Simulation summary

Formula, Symmetry, Case, Method, Remark, Result
a-InGaZnO4 (cooling rate 270 K/ps), -, "Ga atom (neighbours O at 1.80, 1.81, 1.87 and 1.88 Å; nearest metal Zn at 2.91 Å; 2.34 Å from the defect) at interstitial H (charge +1; as a hydroxyl; nearest metals Ga at 2.3 Å, Ga at 2.7 Å, Zn at 2.7 Å, In at 2.8 Å and Zn at 3.0 Å)", HSE06 ΔSCF on r²SCAN geometries, "not checked against measurements; a learned potential made the glass; without the cell's charged background, about 0.2 eV higher per unit of positive charge", "EB(Ga 2p) − ⟨EB(Ga 2p, defect-free film)⟩ 0.44 eV"
amorphous Ga2O3, -, "Ga atom (neighbours O at 1.87, 1.88, 1.93, 1.98 and 2.02 Å; nearest metal Ga at 2.82 Å; 2.64 Å from the defect) at interstitial H (charge +1; as a hydroxyl; nearest metals Ga at 2.5 Å, Ga at 2.6 Å, Ga at 2.9 Å, Ga at 3.0 Å and Ga at 3.3 Å)", LAK ΔSCF on r²SCAN geometries, "not checked against measurements; a learned potential made the glass; without the cell's charged background, about 0.2 eV higher per unit of positive charge", "EB(Ga 2p) − ⟨EB(Ga 2p, defect-free film)⟩ 0.42 eV"
wurtzite gallium nitride, P63mc, "interstitial H next to a missing N atom, charge 0, atom: Ga with 1 H at 1.67 Å and 3 N at 1.92 to 1.93 Å, 1.7 Å from the defect", PBEsol ΔSCF on r²SCAN geometries, "such values missed their lab check, which had only other elements", "EB(Ga 2p) − EB(Ga 2p, perfect crystal) 0.28 eV"
zinc-blende GaAs, F-43m, "As on Ga's site next to interstitial H, charge -1, atom: Ga with 4 As at 2.41 to 2.48 Å, 4.5 Å from the defect", r²SCAN ΔSCF, "such values missed their lab check, which had only other elements; one k-point can split like atoms by about 0.3 eV", "EB(Ga 2p) − EB(Ga 2p, perfect crystal) -0.37 eV; initial-state contribution to the Ga 2p core-level shift relative to the perfect crystal -0.35 eV; final-state term of the Ga 2p CLS (referenced to the defect-free bulk) -0.02 eV"
Al0.25Ga0.75N grown pseudomorphically on GaN(0001), -, Ga atom (bonded to 4 N at 1.92 to 1.95 Å; 3.8 Å from the defect's centre; 4.2 Å into the GaN from the interface at the N face (000-1) of GaN) at interstitial H (charge -1; 5.5 Å into the GaN from the interface at the Ga face (0001) of GaN) in a stack, HSE06 ΔSCF, atoms' shifts narrowly missed their lab check; one small model of the interface; the alloy is an ordered stand-in, Ga 2p core-level shift relative to the mean binding energy inside defect-free GaN -0.48 eV